We ran PBE+D3(BJ) on Hf2S3Se in Cm, No. 8 and found that its computed smallest direct gap is 0.711 eV.
When Co3NiSi8 in Pmmm is calculated with DFT (r2SCAN), the density of states within about 0.4 eV of the Fermi level is 0.242 states/eV per atom.